Simulation summary

We ran PBEsol on HSE06 geometries on Hf on Al's site next to a vacancy of Al in θ-Al2O3 (space group C2/m) (charge -1, spin 1/2, on the Al site with 4 O at a mean 1.77 Å and the Al site with 6 O at a mean 1.93 Å, about Cs symmetry, nucleus: Al with 6 O at 1.80 to 2.08 Å, part of the defect, 6.32 Å from the atom with the most spin) and found that its ²⁷Al C_Q is -10.6 MHz and its atomic spin population (Voronoi partitioning) is 0.000 electrons.
We ran DFT-HSE06 on a nearest-neighbor V_{Al}–Mg_{Al} pair in wurtzite AlN (charge -1, spin 3/2, about Cs symmetry, nucleus: Al with 4 N at 1.87 to 1.89 Å, 3.74 Å from the atom with the most spin, mean of 2 alike) and found that its ²⁷Al C_Q is -3.27 MHz, its asymmetry parameter η is 0.79, its atomic spin population (Voronoi partitioning) is -0.001 electrons, its site-projected net spin of s character (PAW sphere) is -0.003 electrons, its p-orbital spin population in the atom's PAW sphere is -0.005 electrons and its d-orbital spin population in the atom's PAW sphere is 0.004 electrons.